Calculated properties

When triclinic Al7SbSi16O42(O2)3 in No. 1 is calculated with r2SCAN+rVV10, the ΔE_f is -2.86 eV/atom.

When tetragonal BaHfN2 in No. 129 is calculated with r2SCAN meta-GGA, the ΔE_f is -1.58 eV/atom.

When cubic TiGe in No. 198 is calculated with r2SCAN+rVV10, the ΔE_f is -0.49 eV/atom.

When hexagonal Zr5CuSb3 in No. 193 is calculated with r2SCAN+rVV10, the ΔE_f is -0.80 eV/atom.

We ran r2SCAN+rVV10 on hexagonal YIr2Si in No. 194 and found that its ΔE_f is -1.05 eV/atom.

We ran DFT (PBEsol) on tetragonal LiEr3Ir2 in No. 123 and found that its ΔE_f is -0.59 eV/atom.

We ran r2SCAN meta-GGA on tetragonal CrBe16Sn7Ge8As32 in No. 81 and found that its ΔE_f is -0.22 eV/atom.

When orthorhombic Er2Au in No. 62 is calculated with r2SCAN meta-GGA, the ΔE_f is -0.76 eV/atom.

When monoclinic ZnSb2F8 in No. 12 is calculated with r2SCAN meta-GGA, the ΔE_f is -2.48 eV/atom.

When monoclinic Ca3NCl3 in No. 11 is calculated with r2SCAN meta-GGA, the ΔE_f is -2.20 eV/atom.

We ran r2SCAN meta-GGA on orthorhombic ZrVFe in No. 38 and found that its ΔE_f is -0.10 eV/atom.

When orthorhombic Sc6Au5Zn in No. 65 is calculated with r2SCAN meta-GGA, the ΔE_f is -0.79 eV/atom.

We ran r2SCAN+rVV10 on CuIn2AsSe2 in I-4m2 and found that its ΔE_f is -0.47 eV/atom.

When tetragonal Ti8CoOs3 in No. 123 is calculated with r2SCAN meta-GGA, the ΔE_f is -0.45 eV/atom.

We ran r2SCAN+rVV10 on Ti5As3 in Pnma and found that its ΔE_f is -1.00 eV/atom.

We ran r2SCAN+rVV10 on monoclinic C2SO4F4 in No. 14 and found that its ΔE_f is -1.44 eV/atom.

We ran r2SCAN meta-GGA on tetragonal vanadyl phosphate (VO(PO4)) in No. 129 and found that its ΔE_f is -2.42 eV/atom. Experimentally, VO(PO4) (phase not stated) has a formation enthalpy of -1658.5 kJ/mol (298 K).

We ran r2SCAN meta-GGA on CuSn12Si16P3 in P1 and found that its ΔE_f is 0.13 eV/atom.

We ran r2SCAN meta-GGA on orthorhombic Ba4GeSiS8 in No. 26 and found that its ΔE_f is -1.79 eV/atom.

When cubic Nd4CuTe3 in No. 221 is calculated with r2SCAN meta-GGA, the ΔE_f is -1.22 eV/atom.

We ran HSE06 hybrid DFT on trigonal MgGeTeO6 in No. 149 and found that its ΔE_f is -1.65 eV/atom.

We ran HSE06 hybrid DFT on monoclinic Cu3In2GaSe6 in No. 5 and found that its ΔE_f is -0.60 eV/atom.

When PbFe2(AsO4)2(OH)2 in Cc is calculated with r2SCAN+U, the ΔE_f is -1.51 eV/atom.

We ran r2SCAN meta-GGA on monoclinic Mg2Ta2O7 in No. 14 and found that its ΔE_f is -3.01 eV/atom.